Simulation summary

| crystal | system | method | minimum Au–C interatomic distance in charge state +2 [Å] | magnitude of the Au displacement from its lattice site for defect charge +2 [Å] | minimum Au–C interatomic distance in charge state +1 [Å] | magnitude of the Au displacement from its lattice site for defect charge +1 [Å] | minimum Au–C interatomic distance in charge state 0 [Å] | magnitude of the Au displacement from its lattice site for defect charge 0 [Å] |
|---|---|---|---|---|---|---|---|---|
| 4H-SiC | gold incorporated on the silicon sublattice, 2b site, CN = 4 (C), d_avg = 1.89 Å | HSE06 | 2.08 | 0.03 | 2.09 | 0.01 | 2.12 | 0.01 |